Relaxed structures from a DFT study of interstitial Ni at the perfect 60° dislocation in Si (Fd-3m)

They can include metastable forms and reference structures, such as a clean host or a free molecule. Learned potentials proposed many of the starting structures, and made any amorphous part.

The defect in the dipole's cell (NiSi576), relaxed in r2SCAN:
577
Lattice="18.2425 -18.9558 -1.0481 21.6862 18.9558 0.6063 0 0 15.3992" pbc="T T T"
Si 23.828 -0.397 -0.18
Si 25.969 0.448 -0.189
Si 17.624 -2.758 -0.061
Si 19.826 -16.19 0.007
Si 22.11 -15.398 0.02
Si 20.045 -6.717 0.05
Si 22.256 -5.922 0.048
Si 15.474 -3.593 0.006
Si 22.1 -3.557 -0.034
Si 24.306 -2.736 -0.015
Si 15.491 -15.417 0.064
Si 15.638 -13.068 0.132
Si 22.271 -13.03 0.069
Si 24.544 -12.271 0.11
Si 17.844 -12.24 0.086
Si 17.888 -9.882 0.105
Si 24.586 -9.878 0.108
Si 20.099 -9.08 0.081
Si 13.495 -6.827 0.143
Si 26.824 -6.66 0.12
Si 15.637 -5.946 0.086
Si 29.005 -3.344 0.13
Si 11.294 -3.176 0.141
Si 13.536 -9.145 0.173
Si 26.84 -9.084 0.167
Si 29.075 -5.787 0.183
Si 11.337 -9.875 0.34
Si 10.89 -0.928 0.329
Si 31.382 -2.691 0.354
Ni 33.676 -2.56 0.402
Si 32.279 -0.417 0.437
Si 9.122 -6.139 0.479
Si 38.8 -0.396 0.508
Si 34.552 0.393 0.515
Si 6.907 -6.782 0.601
Si 9.138 -3.853 0.585
Si 34.96 2.743 0.727
Si 4.983 -2.744 0.753
Si 30.802 3.839 0.895
Si 33.024 6.775 0.877
Si 5.432 -0.409 0.966
Si 7.707 0.312 1.036
Si 1.151 0.424 0.97
Si 30.811 6.126 0.999
Si 29.076 0.903 1.148
Si 8.398 2.62 1.131
Si 28.594 9.868 1.138
Si 28.65 3.15 1.34
Si 10.841 3.289 1.341
Si 10.838 5.742 1.295
Si 26.439 6.817 1.334
Si 13.081 9.057 1.314
Si 26.395 9.136 1.305
Si 24.294 13.071 1.346
Si 17.676 5.912 1.432
Si 24.295 5.939 1.394
Si 13.091 6.632 1.359
Si 19.886 6.711 1.431
Si 19.832 9.075 1.399
Si 15.337 9.859 1.373
Si 22.042 9.882 1.375
Si 22.087 12.242 1.393
Si 15.374 12.252 1.37
Si 17.642 13.036 1.411
Si 24.449 15.422 1.415
Si 15.623 2.726 1.495
Si 22.311 2.751 1.542
Si 17.831 3.547 1.515
Si 24.461 3.586 1.475
Si 17.812 15.41 1.459
Si 20.102 16.225 1.472
Si 13.974 -0.455 1.674
Si 20.54 -0.41 1.727
Si 16.113 0.389 1.663
Si 22.717 0.408 1.735
Si 27.198 -0.289 1.756
Si 18.769 -15.381 1.945
Si 18.752 -3.564 1.88
Si 25.526 -3.498 1.947
Si 14.372 -2.805 1.926
Si 20.936 -2.758 1.869
Si 16.536 -16.206 1.972
Si 18.932 -13.025 2.002
Si 21.17 -12.23 1.996
Si 21.217 -9.864 2.006
Si 16.793 -9.091 2.036
Si 23.454 -9.078 2.023
Si 16.734 -6.739 2.011
Si 23.414 -6.699 1.986
Si 18.919 -5.924 1.967
Si 25.646 -5.883 2.024
Si 12.359 -3.903 2.046
Si 27.762 -2.609 2.012
Si 14.576 -12.253 2.066
Si 14.609 -9.917 2.094
Si 27.964 -9.93 2.111
Si 30.21 -6.638 2.138
Si 12.43 -6.185 2.121
Si 32.494 -5.908 2.246
Si 31.216 0.688 2.237
Si 10.233 -9.159 2.303
Si 32.567 -3.535 2.263
Si 34.989 -2.697 2.346
Si 10.224 -6.859 2.365
Si 5.858 -5.962 2.549
Si 8.119 -2.948 2.545
Si 35.546 -0.383 2.455
Si 37.801 0.422 2.461
Si 5.932 -3.635 2.646
Si 33.964 3.624 2.667
Si 10.843 -0.895 2.775
Si 31.768 2.924 2.753
Si 34.057 5.953 2.773
Si 2.188 -0.394 2.896
Si 4.477 0.407 2.935
Si 8.565 -0.667 2.956
Si 4.952 2.744 2.993
Si 29.717 6.828 2.973
Si 29.695 9.132 3.034
Si 7.297 3.464 3.059
Si 7.415 5.854 3.092
Si 27.551 6.047 3.24
Si 9.703 6.593 3.197
Si 11.95 9.89 3.221
Si 25.305 9.937 3.224
Si 12.149 2.625 3.322
Si 14.284 5.876 3.305
Si 16.519 6.691 3.344
Si 23.189 6.731 3.318
Si 16.477 9.07 3.307
Si 23.132 9.086 3.293
Si 18.714 9.864 3.321
Si 18.761 12.235 3.326
Si 25.338 12.264 3.256
Si 21.001 13.039 3.325
Si 25.561 2.799 3.418
Si 14.396 3.494 3.384
Si 21.176 3.561 3.448
Si 27.651 3.721 3.368
Si 21.006 5.919 3.362
Si 21.174 15.403 3.38
Si 23.423 16.224 3.368
Si 12.688 0.307 3.502
Si 18.994 2.749 3.462
Si 17.222 -0.421 3.63
Si 19.386 0.403 3.623
Si 23.929 -0.387 3.682
Si 26.098 0.49 3.683
Si 22.102 -3.552 3.817
Si 17.632 -2.764 3.796
Si 24.315 -2.737 3.842
Si 19.824 -16.191 3.859
Si 15.47 -15.416 3.904
Si 22.106 -15.391 3.87
Si 22.271 -13.025 3.919
Si 17.84 -12.243 3.935
Si 20.098 -9.08 3.929
Si 20.046 -6.715 3.897
Si 15.636 -5.952 3.941
Si 22.258 -5.919 3.897
Si 15.485 -3.598 3.851
Si 11.216 -2.995 3.856
Si 15.63 -13.064 3.973
Si 24.543 -12.265 3.958
Si 17.886 -9.883 3.954
Si 24.589 -9.872 3.956
Si 26.844 -9.076 4.016
Si 13.508 -6.867 4.048
Si 26.832 -6.65 3.971
Si 29.082 -5.763 4.031
Si 29.078 -3.311 3.982
Si 13.539 -9.177 4.052
Si 11.333 -9.9 4.196
Si 31.504 -2.631 4.18
Si 32.072 -0.299 4.202
Si 9.13 -6.093 4.317
Si 34.412 0.429 4.33
Si 6.917 -6.755 4.443
Si 9.13 -3.794 4.409
Si 38.812 -0.423 4.367
Si 5.008 -2.746 4.619
Si 34.928 2.752 4.564
Si 33.013 6.747 4.735
Si 1.139 0.422 4.817
Si 30.808 3.775 4.761
Si 5.534 -0.422 4.856
Si 30.802 6.077 4.857
Si 7.878 0.29 4.974
Si 8.432 2.626 4.992
Si 28.596 9.892 4.982
Si 26.426 6.858 5.13
Si 26.391 9.169 5.126
Si 10.856 3.297 5.2
Si 10.845 5.746 5.15
Si 24.296 5.946 5.239
Si 13.095 6.633 5.211
Si 13.083 9.056 5.166
Si 19.831 9.077 5.249
Si 15.339 9.852 5.226
Si 22.043 9.884 5.224
Si 15.379 12.242 5.223
Si 22.087 12.246 5.241
Si 24.3 13.066 5.207
Si 15.612 2.726 5.343
Si 28.721 2.983 5.324
Si 24.45 3.591 5.329
Si 17.673 5.909 5.284
Si 19.885 6.711 5.283
Si 17.648 13.012 5.254
Si 17.807 15.378 5.3
Si 24.464 15.422 5.277
Si 20.097 16.194 5.313
Si 22.303 2.757 5.386
Si 17.828 3.542 5.366
Si 13.843 -0.5 5.497
Si 16.01 0.378 5.498
Si 20.553 -0.411 5.557
Si 22.717 0.413 5.55
Si 18.757 -3.568 5.734
Si 20.939 -2.758 5.72
Si 27.249 -0.318 5.68
Si 16.508 -16.225 5.811
Si 18.751 -15.396 5.793
Si 21.164 -12.237 5.847
Si 23.411 -6.703 5.836
Si 18.926 -5.926 5.818
Si 12.287 -3.734 5.809
Si 25.535 -3.506 5.797
Si 14.374 -2.808 5.763
Si 18.923 -13.036 5.851
Si 14.591 -12.266 5.923
Si 21.213 -9.869 5.856
Si 16.797 -9.089 5.887
Si 23.452 -9.083 5.873
Si 16.742 -6.735 5.862
Si 12.382 -6.059 5.937
Si 25.645 -5.889 5.876
Si 27.782 -2.639 5.858
Si 14.625 -9.941 5.955
Si 27.971 -9.916 5.96
Si 30.222 -6.613 5.984
Si 10.235 -9.14 6.143
Si 32.511 -5.869 6.087
Si 32.63 -3.477 6.118
Si 10.215 -6.837 6.204
Si 34.974 -2.75 6.184
Si 35.465 -0.413 6.246
Si 31.375 0.657 6.219
Si 37.753 0.393 6.283
Si 5.875 -5.957 6.406
Si 8.179 -2.948 6.419
Si 29.096 0.882 6.405
Si 5.975 -3.626 6.511
Si 34 3.634 6.536
Si 31.816 2.939 6.633
Si 34.071 5.959 6.631
Si 2.171 -0.391 6.727
Si 4.439 0.419 6.745
Si 4.952 2.751 6.835
Si 29.708 6.847 6.811
Si 8.768 -0.725 6.914
Si 7.299 3.481 6.899
Si 7.417 5.868 6.937
Si 29.698 9.148 6.873
Si 9.706 6.606 7.045
Si 27.577 3.893 7.134
Si 27.502 6.176 7.058
Si 23.137 9.089 7.143
Si 11.959 9.907 7.07
Si 25.323 9.912 7.084
Si 25.355 12.25 7.112
Si 12.152 2.594 7.181
Si 14.393 3.484 7.238
Si 14.281 5.868 7.158
Si 21.014 5.919 7.213
Si 16.516 6.685 7.196
Si 23.198 6.735 7.168
Si 16.476 9.065 7.159
Si 18.712 9.862 7.173
Si 18.759 12.232 7.181
Si 20.999 13.032 7.176
Si 21.166 15.393 7.23
Si 23.407 16.228 7.209
Si 18.998 2.749 7.311
Si 25.563 2.797 7.255
Si 21.182 3.558 7.301
Si 17.221 -0.416 7.445
Si 12.752 0.28 7.425
Si 23.824 -0.398 7.518
Si 19.398 0.402 7.453
Si 25.963 0.447 7.508
Si 17.622 -2.758 7.638
Si 19.823 -16.196 7.706
Si 22.108 -15.399 7.72
Si 20.045 -6.719 7.749
Si 22.256 -5.923 7.748
Si 15.473 -3.593 7.706
Si 22.103 -3.557 7.666
Si 24.311 -2.736 7.685
Si 15.482 -15.425 7.763
Si 15.634 -13.074 7.832
Si 22.272 -13.03 7.769
Si 24.546 -12.268 7.81
Si 17.84 -12.244 7.786
Si 17.886 -9.885 7.805
Si 24.591 -9.874 7.807
Si 20.098 -9.082 7.78
Si 13.494 -6.826 7.843
Si 26.838 -6.647 7.821
Si 15.637 -5.945 7.785
Si 29.09 -3.302 7.839
Si 11.293 -3.176 7.841
Si 13.535 -9.143 7.872
Si 26.847 -9.073 7.866
Si 29.091 -5.757 7.885
Si 11.336 -9.873 8.04
Si 31.531 -2.633 8.05
Si 10.89 -0.928 8.029
Si 32.231 -0.324 8.142
Si 9.121 -6.139 8.179
Si 38.795 -0.419 8.207
Si 34.505 0.402 8.213
Si 6.907 -6.783 8.301
Si 9.137 -3.853 8.285
Si 34.95 2.739 8.426
Si 4.981 -2.745 8.452
Si 30.796 3.844 8.594
Si 33.021 6.778 8.577
Si 5.435 -0.41 8.665
Si 7.709 0.312 8.735
Si 1.146 0.416 8.67
Si 30.809 6.13 8.699
Si 8.4 2.621 8.831
Si 28.594 9.866 8.838
Si 29.05 0.915 8.851
Si 28.642 3.164 9.039
Si 10.842 3.291 9.041
Si 10.84 5.744 8.995
Si 26.439 6.818 9.037
Si 13.084 9.061 9.013
Si 26.394 9.137 9.006
Si 24.294 13.07 9.046
Si 17.677 5.911 9.132
Si 24.295 5.94 9.094
Si 13.093 6.634 9.059
Si 19.886 6.713 9.13
Si 19.831 9.078 9.098
Si 15.339 9.863 9.072
Si 22.042 9.882 9.074
Si 22.086 12.243 9.092
Si 15.383 12.259 9.07
Si 17.656 13.026 9.109
Si 24.445 15.422 9.114
Si 15.623 2.726 9.195
Si 22.312 2.752 9.242
Si 17.832 3.546 9.215
Si 24.462 3.587 9.175
Si 17.823 15.395 9.157
Si 20.109 16.194 9.171
Si 13.975 -0.455 9.373
Si 20.54 -0.41 9.427
Si 16.114 0.389 9.362
Si 22.717 0.409 9.435
Si 27.186 -0.29 9.456
Si 18.758 -15.393 9.643
Si 18.752 -3.565 9.578
Si 25.54 -3.496 9.642
Si 14.372 -2.805 9.626
Si 20.935 -2.758 9.567
Si 16.522 -16.229 9.666
Si 18.928 -13.033 9.7
Si 21.166 -12.234 9.695
Si 21.216 -9.866 9.704
Si 16.792 -9.092 9.734
Si 23.454 -9.078 9.721
Si 16.733 -6.739 9.71
Si 23.416 -6.698 9.684
Si 18.918 -5.924 9.666
Si 25.649 -5.881 9.721
Si 12.359 -3.903 9.746
Si 27.782 -2.606 9.701
Si 14.573 -12.253 9.764
Si 14.607 -9.917 9.793
Si 27.971 -9.921 9.81
Si 30.223 -6.62 9.834
Si 12.43 -6.185 9.821
Si 32.512 -5.88 9.944
Si 10.232 -9.158 10.004
Si 32.629 -3.492 9.988
Si 34.975 -2.755 10.044
Si 31.175 0.713 9.966
Si 10.224 -6.858 10.065
Si 35.504 -0.424 10.133
Si 5.858 -5.962 10.249
Si 8.118 -2.948 10.244
Si 37.773 0.389 10.15
Si 5.93 -3.635 10.345
Si 33.957 3.624 10.366
Si 10.844 -0.895 10.474
Si 31.756 2.938 10.46
Si 34.054 5.954 10.471
Si 2.191 -0.395 10.593
Si 4.479 0.407 10.633
Si 8.565 -0.667 10.656
Si 4.954 2.745 10.691
Si 29.717 6.826 10.677
Si 29.695 9.13 10.736
Si 7.299 3.466 10.758
Si 7.418 5.857 10.791
Si 27.552 6.046 10.943
Si 9.707 6.599 10.896
Si 11.958 9.902 10.92
Si 25.305 9.937 10.925
Si 12.149 2.625 11.021
Si 14.285 5.876 11.004
Si 16.52 6.69 11.043
Si 23.189 6.732 11.018
Si 16.479 9.069 11.006
Si 23.131 9.087 10.993
Si 18.715 9.864 11.024
Si 18.763 12.234 11.033
Si 25.337 12.264 10.957
Si 21.004 13.034 11.029
Si 25.562 2.8 11.119
Si 14.396 3.494 11.083
Si 21.177 3.562 11.147
Si 27.653 3.719 11.075
Si 21.006 5.921 11.062
Si 21.176 15.396 11.089
Si 23.423 16.224 11.07
Si 12.688 0.307 11.201
Si 18.995 2.749 11.162
Si 17.223 -0.421 11.33
Si 19.387 0.403 11.323
Si 23.927 -0.387 11.383
Si 26.096 0.491 11.386
Si 22.101 -3.552 11.512
Si 17.632 -2.764 11.494
Si 24.314 -2.737 11.532
Si 19.825 -16.191 11.555
Si 15.469 -15.417 11.597
Si 22.106 -15.391 11.567
Si 22.271 -13.025 11.617
Si 17.84 -12.243 11.632
Si 20.098 -9.08 11.628
Si 20.045 -6.716 11.595
Si 15.636 -5.952 11.64
Si 22.258 -5.919 11.595
Si 15.485 -3.598 11.551
Si 11.216 -2.995 11.555
Si 15.629 -13.065 11.668
Si 24.544 -12.265 11.656
Si 17.886 -9.884 11.652
Si 24.589 -9.872 11.655
Si 26.844 -9.075 11.714
Si 13.508 -6.867 11.748
Si 26.833 -6.65 11.668
Si 29.083 -5.762 11.729
Si 29.079 -3.309 11.681
Si 13.539 -9.177 11.752
Si 11.334 -9.901 11.895
Si 31.51 -2.63 11.903
Si 32.073 -0.298 11.908
Si 9.13 -6.093 12.017
Si 34.413 0.428 12.017
Si 6.917 -6.755 12.143
Si 9.129 -3.794 12.109
Si 38.813 -0.423 12.058
Si 5.008 -2.746 12.319
Si 34.928 2.751 12.257
Si 33.014 6.747 12.435
Si 1.14 0.422 12.511
Si 30.812 3.774 12.476
Si 5.534 -0.422 12.556
Si 30.803 6.076 12.563
Si 7.878 0.29 12.673
Si 8.432 2.626 12.691
Si 28.597 9.892 12.683
Si 10.845 5.746 12.849
Si 26.426 6.857 12.832
Si 26.391 9.168 12.827
Si 10.856 3.297 12.899
Si 24.296 5.946 12.939
Si 13.095 6.633 12.909
Si 13.083 9.057 12.864
Si 15.34 9.852 12.922
Si 22.043 9.883 12.927
Si 15.38 12.242 12.921
Si 22.087 12.246 12.948
Si 24.3 13.067 12.909
Si 15.612 2.726 13.042
Si 28.728 2.971 13.028
Si 24.451 3.591 13.03
Si 17.673 5.909 12.983
Si 19.884 6.71 12.984
Si 19.831 9.077 12.952
Si 17.65 13.011 12.965
Si 17.815 15.376 13.009
Si 24.464 15.422 12.98
Si 20.102 16.193 13.026
Si 22.304 2.757 13.086
Si 17.828 3.542 13.065
Si 13.843 -0.5 13.196
Si 16.01 0.378 13.197
Si 20.553 -0.411 13.258
Si 22.717 0.413 13.251
Si 18.757 -3.568 13.432
Si 20.94 -2.758 13.418
Si 27.251 -0.317 13.381
Si 16.521 -16.203 13.506
Si 18.761 -15.385 13.49
Si 18.928 -13.028 13.549
Si 21.167 -12.234 13.545
Si 23.408 -6.704 13.534
Si 18.926 -5.926 13.517
Si 12.287 -3.734 13.508
Si 25.519 -3.511 13.489
Si 14.375 -2.808 13.463
Si 27.757 -2.643 13.541
Si 14.592 -12.268 13.621
Si 21.214 -9.867 13.555
Si 16.798 -9.09 13.585
Si 23.451 -9.083 13.571
Si 16.742 -6.736 13.561
Si 12.382 -6.059 13.637
Si 25.641 -5.893 13.572
Si 14.625 -9.943 13.653
Si 27.967 -9.923 13.659
Si 30.215 -6.627 13.678
Si 10.236 -9.141 13.843
Si 32.5 -5.891 13.784
Si 32.594 -3.513 13.838
Si 10.216 -6.838 13.903
Si 34.995 -2.702 13.874
Si 35.506 -0.373 13.929
Si 31.4 0.628 13.941
Si 37.781 0.423 13.973
Si 5.876 -5.956 14.105
Si 8.18 -2.948 14.118
Si 29.116 0.865 14.105
Si 5.976 -3.626 14.21
Si 34.004 3.628 14.235
Si 31.823 2.921 14.341
Si 34.072 5.955 14.329
Si 2.168 -0.39 14.426
Si 4.437 0.419 14.444
Si 4.951 2.75 14.533
Si 29.709 6.847 14.514
Si 8.767 -0.724 14.614
Si 7.297 3.48 14.598
Si 7.415 5.865 14.636
Si 29.698 9.148 14.574
Si 9.704 6.601 14.744
Si 27.584 3.884 14.836
Si 27.505 6.168 14.757
Si 23.138 9.088 14.844
Si 11.954 9.897 14.768
Si 25.322 9.913 14.784
Si 25.355 12.25 14.813
Si 12.151 2.593 14.88
Si 14.392 3.483 14.937
Si 14.281 5.868 14.857
Si 21.014 5.918 14.913
Si 16.515 6.686 14.895
Si 23.198 6.734 14.868
Si 16.475 9.065 14.858
Si 18.711 9.862 14.876
Si 18.758 12.232 14.89
Si 20.997 13.036 14.882
Si 21.167 15.398 14.942
Si 23.408 16.228 14.913
Si 18.997 2.749 15.011
Si 25.565 2.797 14.956
Si 21.181 3.557 15
Si 17.221 -0.416 15.145
Si 12.751 0.28 15.125
Si 19.398 0.402 15.153
